First-principles data

We ran harmonic transition-state theory on RPBE//rev-vdW-DF2 on the reaction HCOOH* → CHOH* + O* on Ir(111) precovered with 7.8 CO per nm² (1.03 nm² cell) (remark: the barrier may be too high, as the path starts above the reactants' lowest state; the layer rearranges into a higher form than its reference, and a lower one may exist; the reactant is unbound in this method, so this means little) and found that its log10 of the forward rate coefficient in s⁻¹ at 200 °C is -5.7, its log10 of the forward rate coefficient in s⁻¹ at 300 °C is -2.6 and its log10 of the forward rate coefficient in s⁻¹ at 400 °C is -0.4.